r2SCAN+rVV10 + transition-state theory with a kT/h prefactor gives an O vacancy defect near the interface of an amorphous SiO2 film with a β-Ga2O3(-201) substrate (5.1 Å into the amorphous SiO2 from interface 1, total charge 0, reaction: Si-Si + HF → Si-F + H-Si) (remark: one path at one site in one model; an end point may not be fully relaxed; not checked against measurements) a log10 of the ZPE-corrected forward rate constant in s⁻¹ at 125 °C of -2.0, a log10 of the ZPE-corrected forward rate constant in s⁻¹ at 400 °C of 4.3, a log10 kr (s⁻¹, ZPE-corrected, T = 125 °C) of -23.0 and a log10 kr (s⁻¹, ZPE-corrected, T = 400 °C) of -8.1.
PBEsol gives an anatase TiO2 supercell of 16 formula units with 1 Er and 1 Ta substituting for Ti (most stable arrangement identified, P1 cell fully relaxed at 0 GPa, ideal anatase axis convention with a ≤ b) (remark: not checked against measurements) an a-axis length of 3.799 Å, a length of lattice vector b of 3.800 Å, a unit cell parameter c of 9.730 Å, a volume per f.u. of 35.12 Å^3 and a maximum angular distortion of the unit cell from 90° of 0.2 deg.
transition-state theory on r2SCAN+rVV10 with PBEsol's prefactor gives an isolated Nb adatom at the A step of stepped Pd(111) (square microfacet) (remark: this method missed its lab check on barriers; the adatom is metastable, as it's lower once it enters or rearranges the surface; the slab's magnetism may be an artefact; the prefactor is assumed, and may be tenfold off) a single-path rate of adatom descent at the step via atomic exchange at 25 °C of 2.1e+07 s⁻¹, a single-path rate of adatom descent at the step via atomic exchange at 100 °C of 2.4e+08 s⁻¹, a single-path rate of adatom descent at the step via atomic exchange at 250 °C of 4e+09 s⁻¹ and a single-path rate of adatom descent at the step via atomic exchange at 400 °C of 1.9e+10 s⁻¹.
rev-vdW-DF2//r2SCAN+rVV10 predicts that the ligand transfer F* + Zn(C2H5)2 → C2H5* + ZnF(C2H5), which hands C2H5 to a top La atom (originally bonded to 9 F) on LaF3 (0001) (1.33 nm² surface cell) (remark: not checked against measurements) has a pre-reaction adsorption energy, negative for a bound state of -0.52 eV, a reaction energy from the separated reactants to the separated products of 1.76 eV, a reaction energy before product desorption, relative to the separated reactants of 1.03 eV and an E_des of the gaseous product of 0.74 eV.
rev-vdW-DF2 gives a single zinc adatom on a bare InAs(110) surface (remark: the same calculation in r2SCAN+rVV10 missed its lab check on metal adatoms) a ΔE_ads from the free atom (negative = exothermic) of -0.659 eV.
DD-PBE0 on HSE06 geometries predicts that Nb at the Zr position adjacent to La at the Zr position in m-ZrO2 (charge +1, spin 1/2, about C1 symmetry, nucleus: O with 1 O at 2.10 Å and 4 Zr at 2.21 to 2.51 Å, with the most spin) (remark: a lower, rearranged state exists) has a Fermi contact hyperfine coupling a_iso of ¹⁷O of -68.7 MHz, a ¹⁷O dipolar hyperfine coupling T (A∥ = a_iso + 2T) of -76.8 MHz, a quadrupolar coupling constant χ of oxygen-17 of -7.34 MHz and an atomic spin population (Voronoi partitioning) of 0.476 electrons.
ωB97M-V//r2SCAN+rVV10 predicts that the reaction Hf(C2H5)3* + F* + Zn(C2H5)2(g) → Hf(C2H5)4* + ZnF(C2H5)(g) at a top Hf atom (originally bonded to 6 F) on amorphous HfF4 model (1.39 nm² surface cell) (remark: not checked against measurements; one site of one small amorphous model) has an energy of reaction for ligand uptake of 2.76 eV.
ωB97M-V/SMD//B3LYP-D4 gives the aqueous oxidation of the Si-Sb bond of SiF3-SbH2 (a cluster model of antimony-doped silicon) by H2O2 (with 3 extra water molecules treated explicitly, 1 mol L⁻¹ etchant, oxidation via a multistep mechanism) (remark: this method missed its lab check) a ΔG‡(25 °C, largest rise from reactants or any earlier minimum) of 60.1 kJ mol⁻¹, a log10 of the pseudo-first-order Eyring rate constant per bond in s⁻¹ at 25 °C and 1 mol/L etchant of 2.3 and a log10 k_Eyring (second order, per bond, k in L mol⁻¹ s⁻¹, dilute limit, 25 °C) of 2.3.
optB88-vdW//rev-vdW-DF2 gives the formation of Ir(CH2CHCH2)2* and CH2CHCH2* from Ir(CH2CHCH2)3* on iridium (111) precovered with NH at an areal density of 3.7 × 10¹⁴ cm⁻² (surface cell area 1.61 nm²) (remark: the same calculation in rev-vdW-DF2 missed its lab check on clean surfaces' barriers; counts from the reactant's rearranged layer; the top may be too high, as its layer is in a higher form than the reactant's; the search may have missed a lower arrangement of the layer; any barrier to entering the layer is left out; DFT didn't follow the whole path; the saddle is mainly another motion than the bond's breaking) an ETS − E(gas-phase reactant) of 0.02 eV.
r2SCAN+rVV10 gives cation-codoped polar orthorhombic ZrO2 containing Ca (6.25% of cation sites) and Nb (12.5% of cation sites) (stress-free, single Zr26Nb4Ca2O64 special quasirandom structure, lowest-barrier path found without constraints for polarization reversal in 32 formula units) a saddle-point volume per cation site of 33.93 Å^3 and a calculated E_gap (at the transition state) of 3.56 eV.
ωB97X-D3(BJ) predicts that an intermediate of the gas-phase oxidative addition MoHCp(CO)2 + H2 → MoH3Cp(CO)2 (singlet, with both the old and the new bonds) has a length of the hydrogen–hydrogen bond that breaks during the reaction of 0.89 Å, a Mayer index for the H–H bond that undergoes scission of 0.59, a Mo–H bond length (shorter bond formed by the reaction) of 1.79 Å, a Mo–H bond order (Mayer) for the shorter of the bonds formed in the reaction of 0.37, a Mo-H distance, longer of the reaction's new bonds of 1.81 Å and a MBO of the longer Mo–H bond formed by the reaction of 0.33.
HSE06 ΔSCF on r2SCAN+rVV10 geometries predicts that an N atom (in C7H11NZr; bonded to 2 C and Zr, and to Hf of the surface) of the adsorbed product of the step O-H* + O-Zr(C5H5)(NMe2)2* → (O)2Zr(C5H5)(NMe2)* + HNMe2 (earlier: ZrCp(NMe2)3 binds at O-H and loses NMe2 as HNMe2) on HfO2(-111) (monoclinic, hydroxylated, 2.3 terminal OH nm⁻² + 2.3 bridging OH nm⁻²) (coverage = 0.76/nm2) (remark: not checked against measurements; the product may have lower forms) has a N 1s core-level binding-energy shift relative to N bonded to 2 C and Zr in gaseous ZrCp(NMe2)3, averaged over 3 such atoms of 0.29 eV.